First-principles data

orthorhombic Ba2SrTi3O9 (Cmmm, #65), biaxially strained by +2% in the (001) plane, cell otherwise fixed | r2SCAN | average distance from each atom to its closest neighbor: 2.167 Å | shortest Ba nearest-neighbour distance: 2.832 Å | longest Ba–X distance (X = first-shell neighbor): 2.908 Å
NiCl2, atomically thin sheet, cell parameters taken from ZnCl2 | PBEsol | average distance from each atom to its closest neighbor: 2.385 Å | thickness t measured between outermost atomic centres: 2.494 Å | mean distance between the nickel site and the 6 closest atoms: 2.385 Å
orthorhombic Rb2Pd3Te4 (Fddd, #70), cell parameters taken from Rb2Pd3Se4 | PBEsol | average distance from each atom to its closest neighbor: 2.815 Å | mean distance between the tellurium site and the 3 closest atoms: 2.604 Å
rhombohedral In2NAs (R3m, #160), biaxially strained by +3% in the (11-20) plane, cell otherwise fixed | PBE | average distance from each atom to its closest neighbor: 2.355 Å | shortest N nearest-neighbour distance: 2.217 Å | longest N–X distance (X = first-shell neighbor): 2.423 Å
NbWMo2 (Pm), +3% biaxial strain in the (001) plane, other dimensions held | PBE | average distance from each atom to its closest neighbor: 2.761 Å | shortest Nb nearest-neighbour distance: 2.755 Å | longest Nb–X distance (X = first-shell neighbor): 2.881 Å
HgTaSeS2, sheet | PBEsol | average distance from each atom to its closest neighbor: 2.334 Å | thickness t measured between outermost atomic centres: 5.888 Å | a: 6.205 Å | lattice constant b: 6.593 Å | mean distance between the tantalum site and the 3 closest atoms: 2.299 Å
BiInSe2Te, atomically thin sheet | PBE | average distance from each atom to its closest neighbor: 2.855 Å | thickness t measured between outermost atomic centres: 7.134 Å | a: 4.191 Å | lattice constant b: 7.276 Å | mean distance between the indium site and the 6 closest atoms: 2.966 Å
rhombohedral Ti2CN (R-3m, #166), +2.25% [0001]/[11-20] shear strain | r2SCAN | average distance from each atom to its closest neighbor: 2.120 Å | shortest C nearest-neighbour distance: 2.119 Å | longest C–X distance (X = first-shell neighbor): 2.146 Å